Formula, Symmetry, Method, ΔE relative to the P-4m2 configuration [meV atom⁻¹]
ordered Ga0.5Al0.5Sb, #160, MACE-MPA-0 (machine-learned potential), 0.636
Cs2Pb2Cl3Br3, P4mm, PET-MAD-S 1.6 (machine-learned potential), -0.603